First-principles data

Calculations on a (100)-oriented surface of Ag2B2SSe3 (C2, #5) (9.0 Å thick) with vdW-DF-cx yield an electron affinity of 3.84 eV.
With DFT-r2SCAN, we obtain for Fe2Co3Pd3 (P3m1) a bulk modulus of 182 GPa.
Calculations on a neutral As monovacancy (V_{As}) in Ga2NAs (R3m, #160) (28-atom simulation cell) with DFT (LDA) (remark: doubtful) yield a density of states within about 0.4 eV of the Fermi level of 0.106 states/eV per atom.
Calculations on CoGe2 (Fm-3m, #225) with DFT-PBEsol yield a density of states within about 0.4 eV of the Fermi level of 0.483 states/eV per atom.
With PBEsol+DMFT, we obtain for La replacing Ba (La_{Ba}) in PbFe3Ba4O12 (Im-3m, #229) (1 in every 8 substituted) a largest lasting moment of a d shell in the paramagnet of 3.932 μB and a largest instantaneous moment of a d shell of 4.069 μB.
Calculations on Mn replacing Ge (Mn_{Ge}) in ZnGeO3 ilmenite (1 in every 8 substituted) with DFT-PBEsol yield a substitution energy of 0.00 eV.
With DFT (LDA), we obtain for a neutral Sn vacancy in SnGe2N4 (Fd-3m) (28-atom cell, from the pure elements) (remark: doubtful: it includes the strain energy of another functional's geometry) a formation energy of 7.93 eV.
With DFT-HSE06, we obtain for Si substituting for Ni in Ni2GeO4 (Fd-3m) (1 in 8) a lattice constant a of 8.200 Å, a mean distance from the doped site to its 6 nearest neighbours of 1.808 Å and a change in volume per atom of -1.184 %.
With DFT (LDA), we obtain for a neutral W vacancy (next to 6 Se) in TaW3Se6Te2 (P-6m2) (36-atom cell) a density of states within about 0.4 eV of the Fermi level of 0.527 states/eV per atom.
Calculations on V3Ti7Si6 (P-62m, #189) with DFT-PBEsol yield a density of states within about 0.4 eV of the Fermi level of 0.862 states/eV per atom, a spin polarisation near the Fermi level of 4.43 % and a largest spin moment on one atom of 0.377 μB.
Calculations on Al3AgCu3 (P1, #1) with DFT-r2SCAN yield a bulk modulus of 124 GPa.
With r2SCAN+rVV10, we obtain for a (11-20)-oriented surface of CrMo2VN4 (P3m1, #156) (4.2 Å thick) a surface energy of 3.16 J/m².
With HISS, we obtain for Mn substituting for Si in BaSi2 (P4332) (1 in 16) (remark: doubtful) a net spin moment of the cell of 5 μB.
Calculations on a (110)-oriented surface of ZnCaSr4 (P4/mmm, #123) (11.1 Å thick) with WC (remark: doubtful: it includes the strain energy of another functional's geometry) yield a surface energy of 0.48 J/m².
With r2SCAN+D3(BJ), we obtain for a neutral Se vacancy (site 5 of 10) in ZrSnPt3Se10 (P3m1) (45-atom cell) a density of states within about 0.4 eV of the Fermi level of 0.147 states/eV per atom.
With DFT (LDA), we obtain for In substituting for Ga (8-fold site) in MgCo4Ga3 (R-3m) (1 in 12) a density of states within about 0.4 eV of the Fermi level of 0.581 states/eV per atom.